Calculated properties

BaAg₂Zn₃ (space group P6/mmm, hexagonal) | r2SCAN | calculated density: 7.22 g cm⁻³ | ΔE vs. competing phases: 70 meV/atom | cohesive energy of the solid: 2.20 eV per atom | N(E_F): 0.48 per eV per atom
ErCrTeO6 (space group P-31c) | r²SCAN+U (remark: 4f moments left out) | total magnetic moment per atom: 0.00 Bohr magnetons per atom
VSbO₅(110) (space group C2/c, monoclinic) | r²SCAN+rVV10 | surface energy σ: 0.82 J m⁻²
NdSb₃Te₆ (space group R-3m, rhombohedral) | HSE06+D3 | mean atomic volume: 31.7 Å³ per atom